DFT results

DFT-PBEsol predicts that ScInGaN3 (P3m1) has a bulk modulus of 203 GPa.

MACE-MPA-0 (machine-learned potential) predicts that Ga₃AlLi₄O₈ (No. 5) has a ΔEf of -2.33 eV/atom.

DFT-PBE predicts that AlScLa₂O₆ (No. 148) has a ΔEf of -3.41 eV/atom.

DFT-r2SCAN gives Zn₄MnSe₅ (No. 160) a maximum local spin moment of 4.323 Bohr magnetons.